Computed values

Task: estimate the r2SCAN result for Ag1 Au1 In1 Ni1 (space group F222, orthorhombic).
Answer: density of states within about 0.4 eV of the Fermi level 0.492 states/eV per atom, highest zone-centre vibration of the computed cell 186.6 cm⁻¹ and energy of mixing from AuAg2In and AuNi2In in the I-4m2 structure 67.67 meV/atom

Q: What does HSE06 give for Re3C (space group P-6m2)?
A: The density of states within about 0.4 eV of the Fermi level is 0.295 states/eV per atom and the highest zone-centre vibration of the computed cell is 699.9 cm⁻¹.